Calculated properties

Formula, Symmetry, Case, Functional, Remark, Result
LaAlSeS, Pm, -, GGA-PBEsol, -, E_form -1.42 eV/atom
YZr3, Pmm2, -, DFT-LDA, "doubtful: the average over energy may be far from the value at the Fermi level itself, and can even change the other way", electronic density of states near the Fermi level (within about 0.2 eV) 0.991 states/eV per atom; Fermi velocity averaged over the Fermi surface 2.506 10⁵ m/s
trigonal HgSnSe, P3m1, -, optPBE-vdW, -, bulk modulus B0 18 GPa
tetragonal CGe2Si5, I-42m, -, DFT-LDA, doubtful: the gap is so narrow that the bands may be crossed or inverted, computed energy gap 0.14 eV
rhombohedral In2Al5As6Bi, R3m, -, DFT-LDA, -, computed energy gap 0.00 eV
Ca3AlO, Pm-3m, -, GGA-PBEsol, without LO-TO splitting, highest phonon wavenumber at q = 0 (without LO–TO splitting) 280 cm^-1
rhombohedral HfSnPtSe6, R3, at 4.5 GPa, HSE06+D3(BJ), without LO-TO splitting, highest phonon wavenumber at q = 0 (without LO–TO splitting) 249 cm^-1
trigonal ZrSn2S4Se2, P3m1, +3% uniaxial strain along [11-20], DD-RSH-CAM, -, computed lowest direct band-gap energy E_dir 2.079 eV
ilmenite-type ZnSnO3, R-3, +3.6% uniaxial strain along [0001], HSE06 hybrid DFT, without LO-TO splitting, highest phonon wavenumber at q = 0 (without LO–TO splitting) 635 cm^-1
CuO, P42/mmc, -, GGA-PBEsol, -, product of resistivity and electron mean free path in the ab plane 15.62 10⁻¹⁶ Ω m²; c-axis resistivity–mean free path product 7.898 10⁻¹⁶ Ω m²
cubic MnRhPtIn, F-43m, -, PET-OMat-S (machine-learned potential), doubtful: the cell is unstable against strain in DFT, elastic stiffness constant C11 135.8 GPa; elastic stiffness constant C12 166.1 GPa; elastic stiffness constant C44 84.10 GPa
SrGaPO, P3m1, -, MACE-MPA-0 (machine-learned potential), -, E_form -1.64 eV/atom